DFT results

Within CCSD(T)//ωB97X-D3(BJ), the Rh(CO) + H⁺ + 2e⁻ channel in the electron ionization of gas-phase RhH(CO) (remark: not checked against measurements; some of this molecule's thresholds have a large triples correction) is found to have a thermodynamic threshold (T = 0 K) of 16.48 eV.
Within CCSD(T)//ωB97X-D3(BJ), the gas-phase DEA reaction WSCl3 + e⁻ → WSCl2⁻ + Cl (remark: not checked against measurements; some of this molecule's thresholds have a large triples correction; a ground state's spin is unsure) is found to have a thermodynamic threshold (T = 0 K) of 1.66 eV.
the GeCl(OH)2 + Cl⁺ + 2e⁻ channel in the electron ionization of gas-phase GeCl2(OH)2 was studied in PBE0-D3(BJ)//ωB97X-D3(BJ) (remark: not checked against measurements), where its thermodynamic threshold (T = 0 K) equals 16.89 eV.
Within r²SCAN-D4//ωB97X-D3(BJ), the gas-phase dissociative ionization e⁻ + AlMe2Cl → AlMe2⁺ + Cl + 2 e⁻ (remark: not checked against measurements) is found to have a thermodynamic threshold (T = 0 K) of 11.46 eV.
Within CCSD(T)//ωB97X-D3(BJ), the gas-phase ion-pair formation e⁻ + AlH2(OH2) → AlH2⁻ + H2O⁺ + e⁻ (remark: not checked against measurements) is found to have a thermodynamic threshold (T = 0 K) of 12.05 eV.
the gas-phase ion-pair formation e⁻ + Hf(OMe) → Hf⁺ + OCH3⁻ + e⁻ was studied in PBE0-D3(BJ)//ωB97X-D3(BJ) (remark: not checked against measurements; an atom's spin-orbit lowering may be too small), where its thermodynamic threshold (T = 0 K) equals 10.28 eV.
Within PBE0-D3(BJ)//ωB97X-D3(BJ), the ion-pair process e⁻ + RuI(CO)3 → [RuI(CO)2]⁻ + [CO]⁺ + e⁻ (gas phase) (remark: not checked against measurements) is found to have a thermodynamic threshold (T = 0 K) of 12.74 eV.
Within PBE0-D3(BJ)//ωB97X-D3(BJ), the ionizing collision of an electron with a free TaF molecule yielding Ta + F⁺ + 2e (remark: not checked against measurements; includes a large, rough spin-orbit shift; an atom's spin-orbit lowering may be too small) is found to have a thermodynamic threshold (T = 0 K) of 23.31 eV.
Within ωB97M-V//ωB97X-D3(BJ), the gas-phase DEA reaction SiCl(NH2) + e⁻ → Si(NH2)⁻ + Cl (remark: not checked against measurements; a ground state's spin is unsure) is found to have a thermodynamic threshold (T = 0 K) of 4.68 eV.
Within PBE0-D3(BJ)//ωB97X-D3(BJ), the gas-phase dissociative ionization e⁻ + Ag(MeCp) → Ag + MeCp⁺ + 2 e⁻ (remark: not checked against measurements; a ground state's spin is unsure) is found to have a thermodynamic threshold (T = 0 K) of 9.24 eV.
the gas-phase dissociative electron attachment e⁻ + CH2SiH3 → SiH3⁻ + CH2 (parent molecule: silylmethyl radical) was studied in B2GP-PLYP-D3(BJ)//ωB97X-D3(BJ) (remark: not checked against measurements), where its thermodynamic threshold (T = 0 K) equals 2.88 eV.
dissociative ionization of gaseous Co(O2CH) by electron impact yielding Co⁺ + O2CH + 2 e⁻ was studied in B2GP-PLYP-D3(BJ)//ωB97X-D3(BJ) (remark: not checked against measurements; spin-contaminated; an electronic state is unsure), where its thermodynamic threshold (T = 0 K) equals 10.94 eV.